DFT results

Formula & Symmetry & Case & Functional & Remark & Substitutional energy [eV] \\
\hline
triclinic As2AuF12 & #2 & oxygen replacing fluorine (O_F) (site 5 of 6), 1 of 24 replaced & HSE06+D3(BJ) & doubtful: it includes the strain energy of another functional's geometry & 1.63 \\
cubic FeHf2Ir & #225 & titanium replacing hafnium (Ti_Hf), 1 of 16 replaced & BEEF-vdW & doubtful: it includes the strain energy of another functional's geometry & 0.21 \\
TiNi2ZnAl4 & I4/mmm & Nb substituting for Ti, 1 in 4 & r2SCAN & - & -0.14 \\
A15 Cr3Si & - & hafnium replacing chromium (Hf_Cr), 1 of 24 replaced & SevenNet-l3i5 (machine-learned potential) & - & 1.00 \\